Simulation summary

* wurtzite-structure AlN alloyed with Sc at 16.7% cation-site occupancy, Sc atoms filling entire columns along c, unstrained Al$_{40}$Sc$_8$N$_{48}$ supercell: r2SCAN+rVV10 density 3.341 g/cm³, effective polar phonon frequency (perpendicular to c) 643 cm-1, effective polar phonon frequency (along c) 544 cm-1
* rhombohedral MoS$_2$, Cl substitutional on S, Wyckoff 3a site, 3-fold coordinated by Mo, mean neighbour distance 2.40 Å: r2SCAN+rVV10 with HSE06 band edges (remark: this method missed its lab check) transition level above valence band (+1/0) 0.96 eV, transition level below conduction band (+1/0) 0.47 eV